When the (110) CrFe2Al surface in No. 225 (7.9 Å thick layer) is calculated with DFT-PBEsol (remark: doubtful), the density of states N(E) averaged over approximately E_F ± 0.2 eV is 0.929 states/eV per atom, the spin polarization near the Fermi level is -43.08 % and the max. atomic spin moment m_s is 1.650 μB.

When a substitutional N impurity at the O site (NO) (next to 2 Sn) in Ba3Ti2SnO9 in No. 35 (doped with 11.1% nitrogen) is calculated with DFT-r2SCAN, the lattice constant a is 5.709 Å, the cell parameter along the b axis is 17.18 Å, the cell parameter along the c axis is 4.154 Å, the mean distance between the dopant and its 2 nearest neighbours is 2.077 Å and the ΔV/V (per-atom volumes) is 1.537 %.